crystal	system	theory	remark	Ea for domain-wall motion past the defect (overall, easy direction) [eV]	Ea for domain-wall motion past the defect (overall, hard direction) [eV]
Gd on the Hf sublattice at the 180° domain boundary on (110) in polar orthorhombic Hf0.5Zr0.5O2 (Pca2_1, No. 29)	tetragonal order reversed, polar layers in registry, cation planes alternating along the c axis, q = -1 e, defect site (0, 0, 0) referred to the non-polar parent cell, 1 defect / 74 Å² of wall, O-through-cation-plane wall motion	r2SCAN+rVV10	not checked against measurements; depends on the cell's width; uncorrected for its images' field, which can attract the wall	0.307	0.358
vacancy of O at the head-to-tail 90° domain wall on (011) in polar orthorhombic (Pca21) HfO2	a twin that exchanges b and c, by the operation (a,c,b), charge 0, defect at (0.25, 0.75, 0.25) of the non-polar parent's cell, O site 3-fold in one domain and 4-fold in the other, one defect per 74 Å² of wall, wall moving with oxygen staying in its cation tetrahedron	r2SCAN+rVV10	not checked against measurements; the wall slides freely from some places	0.319	0.594
Ta in place of Hf paired with N in place of O at the 180° domain wall on (100) in polar orthorhombic (Pca21) HfO2	tetragonal order reversed, polar layers in registry, q = 0 e, defect sites (0, 0, 0) and (0.25, -0.25, 0.25) referred to the non-polar parent cell, O site with CN = 3, 1 defect / 51 Å² of wall, O-through-cation-plane wall motion	PBEsol on r2SCAN+rVV10 geometries	not checked against measurements; the wall slides freely from some places	0.287	0.331